First-principles data

Ce2N2Se [No. 164] (-1% biaxial strain parallel to (0001)) was studied in DD-r2SCANH, where its computed electronic band gap equals 1.74 eV.
Tl2PbCl4 [C2/m] was studied in AM05, where its heat of formation equals -1.01 eV per atom.